Computed values

[PBEsol] Co2AgCu2 (space group R-3m, rhombohedral), Li at the Ag position, 1 in 7: mean density of states in a window of roughly ±0.4 eV centred on EF = 0.620 states/eV per atom, spin polarization P close to the Fermi level = -49.56 %, cell spin magnetic moment = 22.58 μB, maximum site-projected spin moment = 1.670 μB